HSE06 + SOC run on S for Si in plane 5 (site 3, with 1 Ge and 3 Si as neighbours) at a contact of amorphous Ti0.50(Si,Ge)0.50 on Si0.5Ge0.5, wide sample 3 finished: segregation energy relative to the bulk = -0.87 eV, change in electron Schottky barrier height = -0.673 eV
HSE06 + SOC run on B-doped a-Ti0.50Si0.50/Si contact (sample 14, dopant on Si site 4 in plane 4, with 4 Si neighbors) finished: segregation energy relative to the bulk = -0.81 eV, change in electron Schottky barrier height = 0.580 eV
r2SCAN (VASP, relaxed) run on Sn-doped a-Ti0.62(Si,Ge)0.38/Si0.5Ge0.5 interface (sample 3, dopant on Si site 1 in layer 1, coordination 3 Ti + 2 Ge + 1 Si) finished: segregation energy relative to the bulk = -0.38 eV, change in electron Schottky barrier height = -0.06 eV, volume change on adding the dopant = 8.09 Å³
PET-MAD (a learned potential, unrelaxed) run on a-Ti0.50Ge0.50/Ge contact sample #1 with Ge-site P in the film (site #3, neighbors 5 × Ti, 2 × Ge) finished: segregation energy relative to the bulk = -0.8 eV
r2SCAN (our DFT code, on VASP's structure, k points: 3) run on B_Ge at the a-Ti0.50(Si,Ge)0.50/Si0.5Ge0.5 interface (wide sample 6, plane 1, site 6, neighbors: 1 Ti, 1 Ge, 2 Si) finished: segregation energy relative to the bulk = 0.24 eV, change in electron Schottky barrier height = 0.072 eV
HSE06 + SOC run on P-doped a-Ni0.50Ge0.50/Ge contact (sample 3, dopant on Ge site 1 in plane 2, with 4 Ge neighbors) finished: segregation energy relative to the bulk = -0.86 eV, change in electron Schottky barrier height = -0.378 eV
HSE06 (VASP, unrelaxed) run on Al-doped a-Ti0.50(Si,Ge)0.50/Si0.5Ge0.5 interface (sample 2, dopant on Si site 2 in layer 2, coordination 1 Ti + 2 Ge + 2 Si) finished: segregation energy relative to the bulk = -1.03 eV, change in electron Schottky barrier height = 0.357 eV
r2SCAN (VASP, relaxed, cells: 2, spin orbit: False) run on Si-site Sb at the junction of amorphous Co0.50Si0.50 with Si (sample no. 2, layer 2, site no. 4, local environment: 1 Co, 4 Si) finished: segregation energy relative to the bulk = -0.84 eV, change in electron Schottky barrier height = -0.280 eV, volume change on adding the dopant = 8.52 Å³
r2SCAN (VASP, relaxed) run on As for Si in plane 3 (site 2, with 2 Ge and 2 Si as neighbours) at a contact of amorphous Ti0.50(Si,Ge)0.50 on Si0.5Ge0.5, sample 12 finished: segregation energy relative to the bulk = -0.65 eV, change in electron Schottky barrier height = -0.830 eV, volume change on adding the dopant = 3.01 Å³
r2SCAN (our DFT code, on VASP's structure, spin orbit: False) run on Sb-doped a-Mo0.33Si0.67/Si contact (sample 2, dopant on Si site 1 in plane 3, with 4 Si neighbors) finished: segregation energy relative to the bulk = -0.58 eV, change in electron Schottky barrier height = -0.476 eV
r2SCAN (VASP, relaxed, k points: 4, spin orbit: False) run on Se in a void of the film (site 3, with 2 Hf and 5 Si as neighbours) at a contact of amorphous Hf0.50Si0.50 on Si, sample 4 finished: segregation energy relative to the bulk = -0.41 eV, change in electron Schottky barrier height = -0.05 eV, volume change on adding the dopant = 13.1 Å³
HSE06 + SOC run on Si-site Al at the junction of amorphous Ti0.33Si0.67 with Si (sample no. 4, layer 1, site no. 3, local environment: 1 Ti, 3 Si) finished: segregation energy relative to the bulk = -1.32 eV, change in electron Schottky barrier height = 0.200 eV